We ran WC on the (110) surface of TiTaRu2 in P4/mmm (8.7 Å film) and found that its work function is 4.29 eV.

When the (100) surface plane of Cu3 In1 O2 in P2 (13.7 Å film) is calculated with PBE+U (remark: doubtful), the work function is 3.80 eV.

Measurements on CuO (C2/c) find a work function of 5.34 eV (photoemission). We ran DFT-PBE on the (101) surface plane of copper(II) oxide in P4_2/mmc (7.7 Å film) and found that its work function is 5.42 eV.

In experiments on CrSi2 (P6222), the work function is 3.78 eV. When the (110) surface plane of chromium disilicide in I4/mmm (10.9 Å film) is calculated with DFT-PBEsol (remark: doubtful), the work function is 4.29 eV.

We ran DFT-PBEsol on the (001) surface plane of MoPt2-type VPt2 in Immm (4.2 Å film) and found that its work function is 5.58 eV.

When an atomically thin sheet of Nb1 S4 Sn1 in P2/m (1 layer) is calculated with PBE+D3(BJ), the work function is 5.67 eV.

When the (111) surface of Ir2P in Fm-3m (16.1 Å film) is calculated with rev-vdW-DF2, the work function is 5.31 eV.

When the (10-10) surface plane of Ag1 Mg1 in R-3m (3.4 Å film) is calculated with DFT (LDA), the work function is 3.98 eV.